DFT results

rev-vdW-DF2 predicts that a 5-layer stack of WSe2 in AbA BcB CbC AcA CaC stacking (sites lettered from the bottom, anions in capitals) (remark: not checked against measurements) has a lattice constant (fixed at the lone layer's) of 3.299 Å, an interlayer binding energy (per interface) of 22.79 meV/Å², an electrostatic potential step (vacuum above minus below) of -0.1 mV and an out-of-plane 2D polarization (positive upward) of -0.001 pC/m.